Calculated properties

r2SCAN + SOC predicts that NiPt3 (Pmmm) has a MCA constant of 0.78 MJ/m³, a magnetocrystalline anisotropy energy of 0.28 meV per magnetic atom, a magnetic anisotropy field H_K of 4.6 T, a magnetic hardness parameter κ of 2.32 and a theoretical maximum energy product of 36 kJ/m³. r2SCAN + SOC predicts that ZrFe5Ga7 (Imm2) has a magnetocrystalline anisotropy energy of 0.020 meV per magnetic atom, a magnetic anisotropy field H_K of 0.30 T, a magnetic hardness parameter κ of 0.46 and a theoretical maximum energy product of 100 kJ/m³. r2SCAN + SOC predicts that NaMgMoF6 (P-31c) has a MCA constant of 1.39 MJ/m³, a magnetocrystalline anisotropy energy of 1.0 meV per magnetic atom, a magnetic anisotropy field H_K of 12 T, a magnetic hardness parameter κ of 4.47 and a theoretical maximum energy product of 17 kJ/m³. HSE06 + SOC predicts that holes in Tl6TeO12 (R-3) (remark: The holes are so heavy that they may hop rather than move in bands, which the calculation assumes) has a thermopower at 900 K for a doping level of 1e+18 cm⁻³ of -409 μV K⁻¹, a thermopower at 900 K for a doping level of 1e+19 cm⁻³ of 134 μV K⁻¹, a thermopower at 900 K for a doping level of 1e+20 cm⁻³ of 440 μV K⁻¹ and a thermopower at 900 K for a doping level of 1e+21 cm⁻³ of 251 μV K⁻¹. r2SCAN meta-GGA predicts that gadolinium bromotungstate (P-1) (at 300 K) has an a-axis κ_ph within one 100 nm crystallite of 0.92 W/(m·K), an intragrain lattice thermal conductivity along b for a grain size of 100 nm of 0.89 W/(m·K) and a grain-interior phonon thermal conductivity parallel to c at 100 nm grain size of 0.84 W/(m·K). r2SCAN meta-GGA predicts that Hf2Mn3Ge (R-3m) has a Weiss temperature of -1200 K. r2SCAN meta-GGA gives the 193Ir Mössbauer spectrum of Zr8Co2IrCu (C222) a quadrupolar splitting for Ir of -3.70 mm/s, an Ir-site V_zz of -23.1 ×10²¹ V/m² and an EFG asymmetry parameter η at the Ir site of 0.50. r2SCAN meta-GGA gives Sr2IrGe (Amm2) an Ir-site V_zz of -16.7 ×10²¹ V/m², an EFG asymmetry parameter η at the Ir site of 0.31, a magnitude of the Ir quadrupole coupling constant of 330 MHz and a highest ν_NQR(Ir) of 168 MHz. r2SCAN meta-GGA gives Y2Ir2Al3 (C2/m) an Ir-site V_zz of 17.2 ×10²¹ V/m², an EFG asymmetry parameter η at the Ir site of 0.91, a magnitude of the Ir quadrupole coupling constant of 339 MHz and a highest ν_NQR(Ir) of 191 MHz. r2SCAN meta-GGA gives HgBeS2 (Pna21) an effective mass of the hole polaron of 1.3 m₀. r2SCAN+rVV10 predicts that K2NpSnCl8 (P2/m) has an on-site magnetic moment m_Np of 2.87 μ_B. r2SCAN + SOC gives V2FePd6 (Fmmm) an orbital moment of V for c-axis magnetisation of 0.011 μ_B, an orbital moment of Fe for c-axis magnetisation of 0.034 μ_B, a V orbital moment for magnetization along the a axis of 0.020 μ_B and a Fe orbital moment for magnetization along the a axis of 0.035 μ_B.